With PBEsol ΔSCF on r2SCAN+rVV10 geometries, we obtain for a surface Cu atom (bonded to O; 1.1 Å below the adsorbate-free surface's top heavy atom; one of 4 alike) beside reacted SiHMe3 (split into C3H9Si (on O) and OH (with O from the slab, with no bond to the surface)) on bare Cu2O (111) substrate (coverage 0.81 per nm²) (remark: its lab check passed, but had no case like this; another termination may be more stable; the surface is metastable, as it has a lower form; includes a rearrangement of the slab; other products may be lower; less sure for a transition metal in a compound) a XPS chemical shift of Cu 2p3/2 from the substrate component of 0.18 eV.